Calculated properties

crystal, symmetry, method, m(Ag) [μB]
AgGa3Cr8Se16, P-4m2, r²SCAN, -0.04